BaSrCo4P8 (P4/mmm) / DFT-PBEsol / density of states within about 0.4 eV of the Fermi level: 0.570 states/eV per atom / energy of mixing from BaCo2P4 and SrCo2P4 in the I4/mmm structure: 3.968 meV/atom
Pt3NiCuAl3 (R3) / DFT-PBEsol / density of states within about 0.4 eV of the Fermi level: 0.426 states/eV per atom
V2W3N5 (Cm) / SCAN / density of states within about 0.4 eV of the Fermi level: 0.500 states/eV per atom
GeSiC (P1), point defect Pb_Ge (site 3 of 4), 1/8 substitution / HISS / density of states within about 0.4 eV of the Fermi level: 0.057 states/eV per atom
Si3CGe2 (P3m1), point defect Sb_Ge (site 1 of 2), 1/8 substitution / DFT (LDA) / density of states within about 0.4 eV of the Fermi level: 0.172 states/eV per atom
Sc4PdAu2Ga (R-3m), point defect Zn_Ga, 1/4 substitution / DFT-PBEsol / density of states within about 0.4 eV of the Fermi level: 0.751 states/eV per atom
NbMoCo4 (P-6m2), point defect Zn_Co (site 2 of 3), 1/24 substitution / DFT (r2SCAN) (remark: doubtful: the cells may be in different spin or electronic states, so their differences needn't come from the stated change) / density of states within about 0.4 eV of the Fermi level: 1.038 states/eV per atom
NbRhPtPd (I-4m2), Ir substituting for Rh, 20% Ir / DFT-PBEsol / density of states within about 0.4 eV of the Fermi level: 0.685 states/eV per atom
Ca2LaN2 (R-3m), neutral La vacancy, 35-atom cell / DFT (LDA) / density of states within about 0.4 eV of the Fermi level: 0.213 states/eV per atom
SnZnGe2O6 (R3), neutral point defect F_i, periodic cell with 40 atoms / HISS / density of states within about 0.4 eV of the Fermi level: 0.036 states/eV per atom
LaIrRhAs2 (Cmme), point defect Si_As (4-fold site), 1/12 substitution / DFT-PBEsol / density of states within about 0.4 eV of the Fermi level: 0.586 states/eV per atom
ZrCr6P4 (P-6m2) / HISS / density of states within about 0.4 eV of the Fermi level: 0.509 states/eV per atom
CaLa2In9 (P4/mmm) / DFT-PBEsol / density of states within about 0.4 eV of the Fermi level: 0.509 states/eV per atom
Sc2NiAl8 (P4/mmm) / hybrid DFT (HSE06) / density of states within about 0.4 eV of the Fermi level: 0.265 states/eV per atom
ScCu9In2 (C2/m) / optB88-vdW / density of states within about 0.4 eV of the Fermi level: 0.475 states/eV per atom
Mo2Ru3Ni3 (P-6m2) / DFT (r2SCAN) / density of states within about 0.4 eV of the Fermi level: 0.789 states/eV per atom
Nb3Rh (Pm-3n), point defect Au_Rh, 12.5% Au substitution / DFT-PBEsol / density of states within about 0.4 eV of the Fermi level: 0.958 states/eV per atom
HfTa2Si2 (P4/mbm), neutral point defect V_Hf, periodic cell with 30 atoms / DFT (r2SCAN) / density of states within about 0.4 eV of the Fermi level: 0.324 states/eV per atom
Ca4Cu6AlInSn8 (I-42m) / DFT-PBEsol / density of states within about 0.4 eV of the Fermi level: 0.266 states/eV per atom / energy of mixing from Ca2Cu3AlSn4 and Ca2Cu3InSn4 in the P-4m2 structure: -1.226 meV/atom
Ru2Rh (P3m1), point defect Pd_Rh (site 4 of 4), 25% Pd substitution / DFT-PBEsol / density of states within about 0.4 eV of the Fermi level: 0.979 states/eV per atom
Co2Pt3 (I4/mmm) / hybrid DFT (HSE06) / density of states within about 0.4 eV of the Fermi level: 0.313 states/eV per atom / spin polarisation near the Fermi level: -27.25 % / largest spin moment on one atom: 2.409 μB
BaZn3Ga4 (P4/mmm) / BEEF-vdW (remark: doubtful) / density of states within about 0.4 eV of the Fermi level: 0.386 states/eV per atom
MgTiGa2 (P4/mmm), point defect Al_Mg, 1/8 substitution / hybrid DFT (HSE06) / density of states within about 0.4 eV of the Fermi level: 0.316 states/eV per atom
Ir4ZnSn7 (Fd-3m), well-separated dopants / r²SCAN+SOC (remark: doubtful) / density of states within about 0.4 eV of the Fermi level: 0.490 states/eV per atom